[r2SCAN+rVV10] regular Si-O bond near the interface of SiO2 on Si0.75Ge0.25(001) strained to Si, 0.6 Å into the Si0.75Ge0.25 from interface 1, total charge 0, reaction: Si-O + H2O → Si-OH + H-O (remark: one path at one site in one model; the products have a lower arrangement; not checked against measurements): energy of the final state relative to the neutral site alone and H2O in the gas = 1.14 eV
[r2SCAN+rVV10 with HSE06 band edges] GeAsSe in Pnna, silicon substitutional on selenium: highest stable charge = 2 e, lowest stable charge = -2 e
[RPBE//rev-vdW-DF2] bond scission of adsorbed CH2CCH2 that gives CH2CCH* and H* on molybdenum (111) (remark: not checked against measurements): reaction energy (each species adsorbed separately) = -0.56 eV
[r2SCAN+rVV10//rev-vdW-DF2] CCH2CH2CCCH2CHC_ads on ruthenium (0001) (remark: the same calculation in rev-vdW-DF2 missed its lab check): formation energy (against CH4(g) and H2(g)) = 6.91 eV
[transition-state theory on r2SCAN+rVV10] F-covered Ir(111) (8.8 F atoms per nm² on the terrace), etch step *IrF4 + *F → IrF5(g) (the Ir is an adatom, and takes F from the terrace), lateral cell area of 1.02 nm² (remark: not checked against measurements; its electronic state is in doubt; the products lie above the transition state): log10 of the rate constant of crossing the barrier in s⁻¹ (from the start of the path, 25 °C) = 1.8, log10 of the rate constant of crossing the barrier in s⁻¹ (from the start of the path, 250 °C) = 6.5, log10 of the rate constant of crossing the barrier in s⁻¹ (from the start of the path, 600 °C) = 9.0
[transition-state theory on r2SCAN+rVV10] a-TiO2 with an OH site density of 4.1 sites/nm², reaction MoCl5 → MoCl4* + Cl* at a full inhibitor layer of aniline (bound by aniline + OH* → C6H6N* + H2O; 2.7 per nm²), less one molecule per cell,, 1.46 nm² supercell, gas pressure 10 Pa (remark: not checked against measurements; one patch of a glass that a learned potential made; with estimated vibrations): log10 of the prefactor of the reaction from the adsorbed state in s⁻¹ (400 °C) = 13.2, log10 of the rate constant of the reaction from the adsorbed state in s⁻¹ (400 °C) = 4.5
[LAK on r2SCAN geometries] amorphous oxide with a metal composition of In:Ga:Zn = 1:4:1, Ga atom (neighbours O at 1.84, 1.88, 1.99 and 2.22 Å; nearest metal Ga at 2.82 Å; 1.76 Å from the defect) at an O vacancy (charge +1; the missing O was bonded to 3 Ga; nearest metals Ga at 1.6 Å, Ga at 1.8 Å, Ga at 2.4 Å, Ga at 3.6 Å and Ga at 3.7 Å) (remark: not checked against measurements; a learned potential made the glass; the isotropic part lacks core polarization; this form is never the stable one in HSE06): isotropic ⁶⁹Ga hyperfine coupling = 770 MHz, principal ⁶⁹Ga hyperfine value (smallest in size) = 719 MHz, principal ⁶⁹Ga hyperfine value (middle in size) = 724 MHz, principal ⁶⁹Ga hyperfine value (largest in size) = 868 MHz
[hybrid DFT (HSE06)] monoclinic hafnium oxide in P2_1/c, manganese substitutional on hafnium, charge -2, spin 5/2, about C1 symmetry, nucleus: O with 2 Hf at 1.98 to 1.99 Å and 1 Mn at 2.24 Å, 2.24 Å from the atom with the most spin: isotropic ¹⁷O hyperfine coupling a = -6.71 MHz, axial ¹⁷O hyperfine coupling b (A∥ = a + 2b) = -1.36 MHz, net spin on the atom (in its Voronoi cell) = 0.043 electrons, net s spin on the atom (in its PAW sphere) = 0.004 electrons, net p spin on the atom (in its PAW sphere) = 0.024 electrons
[HSE06 on r2SCAN geometries] amorphous InGaZnO4 of low density (5.24 g/cm³), Ga atom (bonded to 4 O at 1.81 to 1.89 Å) (the highest in coupling of 3 such), defect-free, quenched sample 1 (remark: such values missed their lab check; a learned potential made the glass; the sign means little, as η is near 1): quadrupole coupling C_Q of ⁷¹Ga = -20.3 MHz
[DFT-PBEsol] adsorbate-free α-Al2O3(0001), band of the antisymmetric Si-C stretch of CH3 bonded to Si (mixed with the rock of CH3 bonded to Si; one mode per cell) at the reacting site after the step SiMe3(NMe2) → SiMe3* + NMe2*, lateral cell size 1.4 nm² (remark: such values missed their lab check in r2SCAN+rVV10; the product may have lower forms): harmonic wavenumber = 661 cm-1
[optB88-vdW//rev-vdW-DF2] loss of one H atom from adsorbed HCO to the surface, forming CO* and H*, on Al-terminated Al3Ti(110) (remark: the same calculation in rev-vdW-DF2 missed its lab check): activation barrier from the adsorbed reactant = 0.64 eV
[HSE06 at r2SCAN's lattice] β-Si3N4 in P63/m, O on N's site next to P on Si's site, charge 0, Cs symmetry, atom: the defect's O, with 2 Si as neighbours: single-atom (Einstein) wavenumber (stiffest axis, with all other atoms held) = 892 cm-1
[transition-state theory on r2SCAN+rVV10] porous OSG (SiCOH) network of composition Si27C18O45H54 with three Si atoms for every two methyl groups, reaction Si-CH3 + NH3 → Si-NH2 + CH4 of one molecule with one Si-CH3 bond, for one representative 1.84 Å Si–C bond, attacked Si coordinated by 3 O and 1 C, leaving C by 3 H and 1 Si, at 109°, 111° and 112° to the breaking bond (remark: not checked against measurements; the glass is a bond-switching model; no tunnelling or back reaction): log10 of the prefactor in s⁻¹ (including the zero-point term, 25 °C) = 12.8, log10 of the rate constant in s⁻¹ (once the molecule is beside the bond, 400 °C) = -7.8, log10 of the rate per bond in s⁻¹ (in equilibrium with the gas at 1 bar, 400 °C) = -10.7, log10 of the prefactor in s⁻¹ (including the zero-point term, 400 °C) = 11.7, log10 of the rate constant in s⁻¹ (once the molecule is beside the bond, 900 °C) = 0.2, log10 of the rate per bond in s⁻¹ (in equilibrium with the gas at 1 bar, 900 °C) = -3.5
[ωB97M-V//ωB97X-D3(BJ)] gaseous AlMe2(OPh), name: dimethyl(phenoxo)aluminium: change in the cation's energy on relaxing from the neutral's geometry = -0.42 eV
[transition-state theory on ωB97M-V//r2SCAN+rVV10] a-SiO2 with an OH site density of 4.1 sites/nm², reaction O-H* + Ru(EtCp)2 → O-Ru(EtCp)* + EtCpH (Ru(EtCp)2 = bis(ethylcyclopentadienyl)ruthenium) at a full inhibitor layer of 1,3-diisopropylimidazol-2-ylidene (bound by IiPr + H* → C9H17N2*; 0.7 per nm²), 1.45 nm² supercell, gas pressure 10 Pa (remark: not checked against measurements; one patch of a glass that a learned potential made; the slab has a lower form; with estimated vibrations): Arrhenius activation energy of the reaction from the adsorbed state (250 °C) = 2.07 eV, log10 of the rate constant of the reaction from the adsorbed state in s⁻¹ (250 °C) = -6.6, log10 of the reverse rate constant in s⁻¹ (250 °C) = 5.7, Arrhenius activation energy of desorption of the gaseous product (250 °C) = 1.62 eV, log10 of the rate constant of desorption of the gaseous product in s⁻¹ (250 °C) = -0.2, log10 of the forward rate per site in s⁻¹, ignoring the reverse reaction (250 °C) = -12.3
[ωB97M-V//ωB97X-D3(BJ)] gas-phase dissociation Te(NMe2)(OH)⁻ → Te(OH)⁻ + NMe2 (remark: not checked against measurements): dissociation energy at 0 K = 0.80 eV
[ωB97M-V//ωB97X-D3(BJ)] the gas-phase dissociation CrO2F⁻ → CrO2⁻ + F (remark: not checked against measurements; the double hybrid and the other functionals disagree): dissociation energy at 0 K = 5.58 eV
[r2SCAN + transition-state theory with a kT/h prefactor] a Ga dangling bond (backed by three N) near the interface of Al2O3 on Al0.25Ga0.75N(0001), 0.9 Å into the Al0.25Ga0.75N from interface 1, the Ga face, (0001), of Al0.25Ga0.75N against Al2O3, total charge 0, reaction: Ga-H + HF → Ga-F + H2 (remark: one path at one site in one model; an end point may not be fully relaxed; not checked against measurements): log10 of the zero-point-corrected forward rate per second (at 125 °C) = 10.4, log10 of the zero-point-corrected forward rate per second (at 400 °C) = 11.7
[CCSD(T)//ωB97X-D3(BJ)] gaseous W(O)H2, name: dihydridooxotungsten (remark: not checked against measurements; a ground state's spin is unsure): adiabatic electron affinity = 1.39 eV, anion vertical detachment energy = 1.39 eV
[a mean-field microkinetic model on RPBE//rev-vdW-DF2 (worse than guessing on published processes)] thermal ALD of TiAl on Al-terminated γ-TiAl(110) from Ti(N(CH3)2)4, then Al(CH3)3, doses: 10 Pa for 2 s then 100 Pa for 10 s, with 5 s purges (remark: this model missed its lab check; the model has no sink for the precursor's carbon, so any that stays limits growth; saturation is unsure, as dense layers rebuild the surface; no growth of TiAl, with solid TiC favoured; that may be false, as this functional puts deposition too far uphill): net Al growth per cycle (100 °C) = 0.00 atoms/nm², net Ti growth per cycle (100 °C) = 0.00 atoms/nm²
[ωB97M-V/SMD//B3LYP-D4] the aqueous cleavage of the Ti-N bond of Ti(OH)3-NHTi(OH)3 (a cluster model of the oxidised surface of a nitride of Ti) by F⁻, 3 further explicit waters, etchant at 1 mol/L, a path on which the metal first binds the new group (remark: this method missed its lab check; the metal has fewer neighbors than in many solids, so may react far more easily than its film; the metal may hold too few waters; ωB97M-V's barriers on metals are below measured ones; forms with a further bridge, which can be much lower, were left out): gas-phase electronic part of the Gibbs energy barrier at 25 °C = -6.5 kJ/mol, continuum solvation part of the Gibbs energy barrier at 25 °C = 33.3 kJ/mol, zero-point part of the Gibbs energy barrier at 25 °C = -8.5 kJ/mol, thermal enthalpy part of the Gibbs energy barrier at 25 °C = -1.3 kJ/mol, entropic (-TΔS) part of the Gibbs energy barrier at 25 °C = 2.7 kJ/mol
[ωB97X-D3(BJ)] gaseous InMe2(PH3), name: dimethyl(phosphine)indium: zero-point energy = 2.629 eV
[a collision-limit estimate on r2SCAN-D4//PBE0-D3(BJ)] gas-phase reaction [Zn(NMe2)2]2 → 2 Zn(NMe2)2 (remark: not checked against measurements): log10 of an upper bound on the high-pressure rate constant in s⁻¹ (200 °C) = 2.4, log10 of an upper bound on the high-pressure rate constant in s⁻¹ (300 °C) = 5.3, log10 of an upper bound on the high-pressure rate constant in s⁻¹ (400 °C) = 7.2
[r2SCAN+rVV10] Si44O66 model of amorphous SiOₓ with x = 1.5, reaction Si-Si + NH3 → Si-NH2 + H-Si of one molecule with one Si-Si bond, at one 2.42 Å bond picked for a low transition state, with the attacked Si bonded to 2 O and 2 Si, and the leaving Si to 2 O and 2 Si at angles of 102°, 111° and 117° to the bond, in the product (remark: the glass is a bond-switching model): distance from the attacked Si to the leaving Si = 4.26 Å, distance from the attacked Si to the molecule's N = 1.69 Å, distance from the molecule's N to the transferred H = 4.81 Å, distance from the leaving Si to the transferred H = 1.49 Å
[ωB97M-V//PBE0-D3(BJ)] gas-phase reaction Ta(NEt)F3 → Ta(NEt)F2 + F: bond dissociation enthalpy at 298 K = 621.2 kJ/mol, Gibbs energy of reaction at 298 K and 1 bar = 577 kJ/mol, Gibbs energy of reaction at 500 K and 1 bar = 548 kJ/mol, Gibbs energy of reaction at 700 K and 1 bar = 519 kJ/mol
[DFT (r2SCAN)] wurtzite GaN with Sc on 33.3% of the cation sites, (0001) film at -2% biaxial strain, one quasi-random Ga32Sc16N48 cell (remark: not checked against measurements): electromechanical coupling kt² = 3.2 %
[r2SCAN+rVV10] polar orthorhombic (Pca21) ZrO2 with Ti on 6.25% of the cation sites, (001) film at -3% biaxial strain, one quasi-random Zr30Ti2O64 cell, single domain, axis 1 the long one and 3 along the polarization as counted from fluorite: clamped-ion elastic constant C33 = 439 GPa
[a collision-limit estimate on ωB97M(2)//PBE0-D3(BJ)] gas-phase reaction AlMe2(OEt) → AlMe(OEt) + Me (remark: not checked against measurements): log10 of an upper bound on the high-pressure rate constant in s⁻¹ (200 °C) = -20.7, log10 of an upper bound on the high-pressure rate constant in s⁻¹ (300 °C) = -13.9, log10 of an upper bound on the high-pressure rate constant in s⁻¹ (400 °C) = -9.2
[harmonic transition-state theory on rev-vdW-DF2] dissociation of adsorbed C2H4 into adsorbed CH2CH and H on Mo/Si-terminated tetragonal MoSi2(110) (remark: this method missed its lab check on barriers): log10 of the forward rate constant in s⁻¹ (200 °C) = 8.3, log10 of the forward rate constant in s⁻¹ (300 °C) = 9.2, log10 of the forward rate constant in s⁻¹ (400 °C) = 9.8, log10 of the backward rate constant in s⁻¹ (300 °C, per site at unit coverages) = 9.3, log10 of the reaction probability per collision from the gas (300 °C) = 0.0
[ωB97M-V without VV10//ωB97X-D3(BJ)] gaseous TaCl2(OMe), name: dichloro(methoxo)tantalum (remark: spin-contaminated): dipole moment = 3.47 D
[r2SCAN+rVV10] OH/H-terminated Si(100)-(2×1) (one of each per dimer, all OH on the same side of the dimer row), reaction Si-H* + aniline → Si-NHPh* + H2, lateral cell area: 1.18 nm²: H-H distance at the transition state (a bond that the reaction forms) = 1.66 Å, N-Si distance at the transition state (a bond that the reaction forms) = 1.94 Å, Si-H distance at the transition state (a bond that the reaction breaks) = 2.38 Å, N-H distance at the transition state (a bond that the reaction breaks) = 1.04 Å, lower bound on the transition state's imaginary frequency = 393 cm-1
[HSE06 on r2SCAN+rVV10 geometries] Mg-doped polar orthorhombic Hf0.5Zr0.5O2 (Pca2₁) with Mg on 3.12% of cation sites and charge-compensating vacancies on 1.56% of O sites, Zr16Hf15MgO63 SQS supercell, one configuration, matched to the polar phase's (001) plane at 0% biaxial strain, own lowest-energy orientation (remark: not checked against measurements): highest filled level relative to the polar Pca21 film's (aligned at the anions) = 0.00 eV, lowest empty level relative to the polar Pca21 film's (aligned at the anions) = 0.00 eV